Computed values

[HSE06@PBE] portlandite (CaH2O2), 2D slab, 3 layers: E_vac − E_VBM = 6.22 eV
[LDA] monoclinic ordered Si0.5Ge0.5 (C2/c, monoclinic), (0 0 1)-oriented surface, 5.6 Å film, hydrogen-capped: conduction band minimum below the vacuum level = 3.26 eV
[SevenNet-0 (machine-learned potential)] Zr2CS MAX phase (P63/mmc, hexagonal), nitrogen atom occupying a carbon lattice site, 1 in 8: substitution energy = -1.12 eV
[PBEsol] orthorhombic ordered CdS0.5Se0.5 (Pmc21, orthorhombic), (0 1 0)-oriented surface, 7.3 Å film: conduction band minimum below the vacuum level = 4.35 eV
[LDA] AlF3, 2D slab: E_vac − E_VBM = 10.96 eV
[PW91] FeB-type TiSi (Pnma), (010) surface, 5.5 Å film: work function φ = 3.93 eV
[PBEsol+D3] SrB6 (Pm-3m), (311) surface, 5.0 Å film (remark: doubtful: it includes the strain energy of another functional's geometry): E_surf = 2.63 J/m^2
[PBE0@PBE] monoclinic ordered YTa0.5Nb0.5O4 (C2, monoclinic), neutral missing oxygen atom (site 3 of 4), 24-atom cell: theoretical largest Eg near the Fermi energy = 3.405 eV, theoretical E_gap (HOMO-LUMO) = 2.748 eV
[LDA] trigonal Co2NiSi6 (P-3m1, trigonal), (10-10)-oriented surface, 9.7 Å film: avg. NN distance rNN = 2.264 Å, height difference between the highest and lowest nuclei in the film = 8.552 Å, minimum interatomic distance = 2.235 Å
[revPBE] tetragonal CoCu2 (I4/mmm, tetragonal), (1 1 0)-oriented surface, 6.9 Å film: net magnetization = 0.57 μB per atom
[optB88-vdW] tetragonal AgNiAl (I4mm, tetragonal), (1 1 0)-oriented surface, 8.5 Å film (remark: doubtful: it includes the strain energy of another functional's geometry): E_surf = 1.41 J/m^2
[PBE] C40 TaSi2 (P6422), (0001) surface, 10.9 Å film: work function φ = 4.18 eV [measured: TaSi2 (P6222): work function 4.71 eV (298 K)]
[PET-MAD-S 1.6 (machine-learned potential)] rhombohedral ordered Sn0.3Si0.2Ge0.5 (R3m, rhombohedral): formation energy from the elements = 0.08 eV/atom
[optB88-vdW] LaNbN2Cl2 (R3m), sheet, 1 layer (remark: doubtful: it includes the strain energy of another functional's geometry): formation energy from the elements = -1.76 eV/atom
[LAK] tetragonal HfSnO4 (I41md, tetragonal) (remark: doubtful: it includes the strain energy of another functional's geometry): formation energy from the elements = -2.96 eV/atom
[LDA] trigonal CdZn5S3Se3 (P3m1, trigonal), gallium atom occupying a zinc lattice site (site 3 of 5), 5% Ga (remark: doubtful: the moment doesn't fit the electron count, so bands are partly filled on this k-mesh): net spin magnetic moment per cell = 0.555 Bohr magnetons, maximum local spin moment = 0.111 Bohr magnetons
[PBEsol] trigonal Ir2AlSi2 (P-3m1, trigonal), copper atom occupying an iridium lattice site, 25% Cu: cell parameter a = 4.155 Å, c = 4.875 Å, average distance from the dopant site to its 8 nearest neighbors = 2.531 Å, relative change in volume per atom = -0.477 %
[r2SCAN] orthorhombic FeB2 (Pnma, orthorhombic), (1 0 0)-oriented surface, 11.9 Å film: work function φ = 5.22 eV
[WC] wurtzite ZnS, (10-10)-oriented surface, 9.8 Å film: conduction band minimum below the vacuum level = 3.57 eV [measured: ZnS (zincblende, F-43m): electron affinity 3.9 eV]
[PBEsol] B2 ScRu (Pm-3m): cell parameter a = 3.169 Å [measured: a = 3.203 Å (CsCl type)]
[r2SCAN] orthorhombic ordered MoGe0.5Si1.5 (Amm2, orthorhombic), (0 1 0)-oriented surface, 9.1 Å film (remark: doubtful: it includes the strain energy of another functional's geometry): E_surf = 2.14 J/m^2
[r2SCAN] orthorhombic ordered AgTiSi0.5Ge0.5 (Pmn21, orthorhombic), (1 0 0)-oriented surface, 7.6 Å film: E_surf = 1.66 J/m^2
[RPBE] TaNbO5 (Pmm2): theoretical largest Eg near the Fermi energy = 1.504 eV, theoretical E_gap (HOMO-LUMO) = 1.504 eV
[r2SCAN0] tetragonal SrCu2S2 (I4/mmm, tetragonal), (1 0 1)-oriented surface, 10.7 Å film: theoretical VBM–CBM gap = 2.64 eV